Simulation summary

monoclinic Ti₂WC₂ [Cm, no. 8] was studied in TPSS, where its DOS within ~0.4 eV of EF equals 0.348 states/eV per atom.

monoclinic Be₂CdSe₃ [Cc, no. 9] was studied in MACE-MPA-0 (machine-learned potential), where its cell volume per atom equals 21.0 A^3/atom.

tetragonal TiNbMoZn [P4mm, no. 99] (-3% uniaxial strain along [001]) was studied in HSE, where its computed electronic band gap equals 0.00 eV.

Within r²SCAN, La4PAsSb2 [P2/m] (-1% uniaxial strain along [001]) (remark: without LO-TO splitting) is found to have an ω_max(Γ) of 206 cm^-1.

tetragonal MoAu₆Al [P4/mmm, no. 123] was studied in PET-OMat-S (machine-learned potential) (remark: not the ground state), where its formation energy equals 0.12 eV atom⁻¹.

β-Si3N4 [P63/m] (-2.25% uniaxial strain along [11-20], other dimensions held) was studied in MS1, where its computed direct band gap equals 5.179 eV. Experiment gives unstrained Si3N4 (c (cubic), Fd-3m) a band gap of 4.8 eV.

tetragonal Pt₄Zn₃Al [I4/mmm, no. 139] was studied in WC, where its formation energy equals -0.79 eV atom⁻¹.

tetragonal Co₂TiAl [P4/mmm, no. 123] was studied in GGA-PBEsol (remark: without LO-TO splitting), where its ω_max(Γ) equals 368 cm^-1.